First-principles data

Formula; Method; Remark; Result
the reaction NH* → H* + N* on Al/Ni-terminated NiAl(110); harmonic transition-state theory on r²SCAN+rVV10//rev-vdW-DF2; the same calculation in rev-vdW-DF2 missed its lab check on barriers; "log10 k_fwd (s⁻¹) at 200 °C -3.9; log10 k_fwd (s⁻¹) at 300 °C -0.8; log10 k_fwd (s⁻¹) at 400 °C 1.3; lg(k_rev/s⁻¹) at 300 °C, site-normalised, unit coverages 0.7"
gas-phase dissociative ionization e⁻ + GaMe2(NHtBu) → GaMe2⁺ + NHtBu + 2 e⁻; ωB97M-V//ωB97X-D3(BJ); not checked against measurements; thermochemical threshold E_th(0 K) 9.58 eV